{"compound": "ordered Ga0.75Al0.25N", "space_group": "P3m1, trigonal", "system": "-2.4% biaxial strain in the (0001) plane", "method": "r²SCAN", "a [Å]": 3.091, "cell length c [Å]": 10.41, "ρ_calc [g/cm³]": 5.632, "nearest-neighbor distance averaged over all atoms [Å]": 1.902, "shortest Al–neighbor distance in the first coordination shell [Å]": 1.882, "longest Al bond length in the first coordination shell [Å]": 1.884}
{"compound": "AgAu2", "space_group": "C2/m, monoclinic", "method": "EAM (force field)", "remark": "without LO-TO splitting", "highest optical phonon frequency at Γ [cm⁻¹]": 153}
{"compound": "MgTlAs", "space_group": "P4/nmm", "method": "r²SCAN", "calculated VBM–CBM gap [eV]": 0.19}
{"compound": "Ag2Cu2TiS4", "space_group": "I-42m, tetragonal", "method": "PBE0", "single-crystal elastic constant C33 [GPa]": 81.01, "single-crystal elastic constant C44 [GPa]": 17.83, "Poisson's ratio (Hill)": 0.321, "polycrystalline longitudinal sound velocity [km/s]": 4.274, "S-wave velocity of the polycrystalline material [km/s]": 2.193, "elastic-constant Debye temperature T_D [K]": 268.1}
{"compound": "GaIn3As3Sb", "space_group": "P3m1", "method": "PBEsol", "formation energy per atom [eV atom⁻¹]": -0.14}
{"compound": "rutile stannic oxide", "method": "r²SCAN0", "calculated VBM–CBM gap [eV]": 4.38, "experiment": "band gap 3.6 eV (bulk)"}
{"compound": "MgTiF6 (magnesium hexafluorotitanate)", "space_group": "C2/m, monoclinic", "method": "WC", "formation energy per atom [eV atom⁻¹]": -3.47}
{"compound": "Rb2ZrClI3Br2", "space_group": "Cm, monoclinic", "system": "+3% uniaxial strain along [001], other dimensions held", "method": "r²SCAN", "nearest-neighbor distance averaged over all atoms [Å]": 2.873, "shortest Zr–neighbor distance in the first coordination shell [Å]": 2.456, "longest Zr bond length in the first coordination shell [Å]": 2.901}
{"compound": "ilmenite-type ZnSnO3", "space_group": "R-3", "system": "+3.6% uniaxial strain along [0001]", "method": "rigid-ion Morse (force field)", "minimum optical phonon frequency ω_min at the Γ point (imaginary modes negative) [cm⁻¹]": 113.2}
{"compound": "ScZrSi2Bi2", "space_group": "P4mm, tetragonal", "method": "PET-MAD-S 1.6 (machine-learned potential)", "V/N [Å³/atom]": 21.9}
{"compound": "PtNiSi", "space_group": "P3m1, trigonal", "method": "r²SCAN", "V/N [Å³/atom]": 13.4}
{"compound": "FeSbAs", "space_group": "Pmn21", "method": "PBEsol", "V/N [Å³/atom]": 17.0}
{"compound": "B2 TiRu", "system": "+6.75% shear strain between [001] and [110]", "method": "r²SCAN", "calculated VBM–CBM gap [eV]": 0.00, "experiment": "unstrained TiRu (B2, Pm-3m): band gap 0 eV (a metal, no gap)"}
{"compound": "Zr2Ni4ZnAl", "space_group": "P-3m1", "method": "HSE06", "density of states N(E) averaged over approximately E_F ± 0.2 eV [states/eV per atom]": 0.552}
{"compound": "SrIr2As2", "space_group": "I4/mmm, tetragonal", "system": "on the lattice of SrNi2As2", "method": "WC", "density of states N(E) averaged over approximately E_F ± 0.2 eV [states/eV per atom]": 0.527}
{"compound": "MnPt2Ga", "space_group": "P4/mmm", "method": "r²SCAN", "remark": "not the ground state", "minimum optical phonon frequency ω_min at the Γ point (imaginary modes negative) [cm⁻¹]": 70.17}
{"compound": "KLi2Sb", "space_group": "Amm2, orthorhombic", "method": "LDA", "formation energy per atom [eV atom⁻¹]": -0.56}
{"compound": "TiSi3C4", "space_group": "Pmm2, orthorhombic", "system": "-0.5% biaxial strain in the (001) plane", "method": "GFN1-xTB (tight binding)", "strain energy [meV per atom]": 0.508, "mean in-plane normal stress in the tension-positive convention [GPa]": -1.450}
{"compound": "Rb2TlAsO4", "space_group": "Imm2, orthorhombic", "method": "r²SCAN+D3(BJ)-ATM", "minimum optical phonon frequency ω_min at the Γ point (imaginary modes negative) [cm⁻¹]": 35.89, "average electronic part of the relative permittivity": 3.208, "directionally averaged long-wavelength refractive index": 1.791}
{"compound": "RuRh3", "space_group": "I4/mmm, tetragonal", "method": "r²SCAN+D3(BJ)-ATM", "formation energy per atom [eV atom⁻¹]": 0.03}
{"compound": "CdAlSbTe", "space_group": "R3m, rhombohedral", "method": "LDA", "calculated VBM–CBM gap [eV]": 1.00}
{"compound": "Pb3S2Se", "space_group": "I4/mmm, tetragonal", "method": "HSE12", "calculated E_g (direct) [eV]": 0.974}
{"compound": "ordered Cd0.2Hg0.8Se", "space_group": "I-4m2, tetragonal", "method": "PBEsol", "V/N [Å³/atom]": 28.7}
{"compound": "BeZn3Te4", "space_group": "P-4m2, tetragonal", "system": "-2.4% biaxial strain in the (100) plane", "method": "PBEsol", "strain energy [meV per atom]": 10.10, "mean in-plane normal stress in the tension-positive convention [GPa]": -2.586}